First-principles data

According to TM, a neutral sulfur monovacancy (site 2 of 3) in Hf4S3Se4Te (Pm, no. 6) (24-atom cell) (remark: doubtful: the moment doesn't fit the electron count, so bands are partly filled on this k-mesh) has a net spin moment of the cell of 1.472 μB and a largest spin moment on one atom of 0.226 μB.
At the GGA-PBEsol level, a silver atom occupying a rhodium lattice site in Ni2RhHf (P4/mmm, no. 123) (1 in 8) (remark: doubtful: two programs disagree under PBEsol) shows a net spin moment of the cell of 0.000 μB.
According to r2SCAN meta-GGA, a zinc atom occupying an indium lattice site in wolframite indium tantalate (25% Zn) has a net spin moment of the cell of 1 μB and a largest spin moment on one atom of 0.123 μB.
At the HSE06 hybrid DFT level, a chlorine atom occupying an oxygen lattice site in barium dysprosium niobate (Fm-3m, no. 225) (16.7% Cl) shows a net spin moment of the cell of 4 μB and a largest spin moment on one atom of 4.861 μB.